TiCu2Ga [Fm-3m]
functional: rSCAN
electronic density of states near the Fermi level (within about 0.2 eV): 0.390 states/eV per atom
mean Fermi velocity ⟨vF⟩: 5.372 10⁵ m/s